We ran r²SCAN+rVV10 on Ni2Mn3 (P4/mmm, #123) and found that its D(E) averaged from about 0.2 eV below to about 0.2 eV above E_F is 0.484 states/eV per atom, its electron spin polarization in an energy window around E_F is -34.93 % and its largest local spin magnetic moment μ_spin is 3.831 μ_B. When Cd incorporated on the Sc sublattice (site 3 of 3) in GaIn2Sc3N6 (Pm, #6) (substitution level 1/12) is calculated with GGA-PBEsol (remark: doubtful: it relaxed to a cell whose proportions differ from the given one's by over 8%), the substitution energy E_sub is 6.11 eV. We ran GGA-PBEsol on ordered EuRhAl4Si0.5Ge1.5 (I4mm, #107) and found that its V/N is 18.0 Å3/atom. When TaPtTe5 (Cmcm) is calculated with r²SCAN+D3(BJ), the D(E) averaged from about 0.4 eV below to about 0.4 eV above E_F is 0.250 states/eV per atom. When PtGeTe(001) surface (P2_13, #198) (15.6 Å thick film) is calculated with HSE, the VBM depth below vacuum is 4.98 eV. When Cr incorporated on the Zr sublattice (8-fold site) in D88 Zr5Si3 (substitution level 1/20) is calculated with MACE-MPA-0 (machine-learned potential), the substitution energy E_sub is 1.05 eV. When Li substituting for Ga (site 2 of 3) in Ba2Pt3PdGa4 (C222) (1 in 12) is calculated with HSE, the substitution energy E_sub is 0.41 eV. We ran HSE on In3Rh3Nb3Li2Na (Imm2, #44) and found that its crystallographic density D_x is 8.397 g/cm³, its mean distance to the closest neighbouring atom is 2.714 Å, its a-axis length is 4.484 Å, its unit-cell edge length b is 13.45 Å, its c-axis length is 6.354 Å and its mean Li–neighbor distance (8 nearest neighbors) is 2.730 Å. We ran GGA-PBEsol on Cs2GeCl5Br (I4mm, #107) and found that its G_VRH is 6.14 GPa, its VRH Young's modulus is 15.57 GPa, its elastic modulus C11 is 20.76 GPa, its elastic modulus C12 is 5.45 GPa and its elastic modulus C13 is 7.94 GPa. When Ni2MgP2(100) surface (I4/mmm, #139) (7.6 Å thick film) is calculated with LDA, the WF is 4.66 eV. We ran GGA-PBEsol on half-Heusler NiTmSb and found that its net spin moment is 0.57 μB per atom. We ran r²SCAN on Sn2CaRb2Se4(010) surface (C2/m, #12) (8.3 Å thick film) and found that its E_surf is 0.31 J/m2. We ran HSE on Al5CuIr4(101) surface (P4/mmm, #123) (8.8 Å thick film) and found that its calculated bandgap energy is 0.00 eV. When Sn incorporated on the Sb sublattice (next to 4 Ga) in ordered Ga0.75Al0.25Sb (Amm2, #38) (substitution level 1/16) is calculated with SevenNet-0 (machine-learned potential), the substitution energy E_sub is 0.39 eV. When Cl substituting for Se in 2H-NbSe2 (P63/mmc) (1 in 16) is calculated with rVV10, the substitution energy E_sub is -1.18 eV. We ran HSE on BiAgBaS3 (P2_1/m, #11) and found that its shortest nearest-neighbor distance is 2.583 Å.